DFT results

compound  symmetry  case  method  result
ordered SrZr0.5Ti0.5O3  I4/m, no. 87  -  r²SCAN+rVV10  volume 13 A^3/atom
double perovskite Ba2ZnOsO6  -  pressure: 3 GPa  DFT (LDA)  density of states within about 0.2 eV of the Fermi energy 0.592 states/eV per atom; near-EF spin polarization 47.91 %; largest single-site spin moment (m_max) 0.888 μB
MgMnGe2O6  C2/c  -  PBE+U  largest single-site spin moment (m_max) 4.620 μB
TaNbV2O10  Amm2  -  PW91  calculated energy gap 1.4 eV